First-principles data

When the (100) face of Ba2As (space group No. 139) (7.4 Å thin film) is calculated with HSE06, the calculated bandgap is 0.00 eV.

We ran r²SCAN+D3(BJ) on the (11-20) face of Nb3VGa2C2 (space group No. 156) (7.7 Å thin film) (remark: doubtful: it includes the strain energy of another functional's geometry) and found that its γ_surf is 2.93 J/m2.